Computed values

rev-vdW-DF2 gives Al(acac)I* → Al(acac)* + I* on the Al/Ni-terminated NiAl(110) surface (acac: acetylacetonate) (remark: the saddle has no imaginary mode on a rigid slab; an earlier saddle may be higher) a Al-I distance in the transition state (breaking bond) of 3.81 Å, a net Bader charge on the adsorbate in the transition state of 0.45 e and a zero-point correction to the forward barrier of 0.00 eV.

rev-vdW-DF2 gives the decomposition AlFI* → AlF* + I* over Al-terminated γ-TiAl(110) a Al-I distance in the transition state (breaking bond) of 3.12 Å, a magnitude of the transition state's imaginary frequency (rigid slab) of 32 cm-1, a net Bader charge on the adsorbate in the transition state of -0.82 e and a zero-point correction to the forward barrier of -0.01 eV.